Computed values

Compound & Case & Theory & Remark & ¹⁷O C_Q [MHz] \\
\hline
InGaZnO₄ (amorphous, low density, 4.75 g/cm³) & O atom (bonded to 1 In and 2 Zn; to 2 In and 2 Zn without the defect; 3.48 Å from the defect) at an O vacancy (charge 0; the missing O was bonded to 2 In and 1 Zn; nearest metals In at 1.8 Å, Zn at 2.2 Å, In at 2.5 Å, Ga at 3.3 Å and In at 3.6 Å) & LAK on r2SCAN geometries & such values missed their lab check; a learned potential made the glass; includes a lasting rearrangement of the glass & 4.72 \\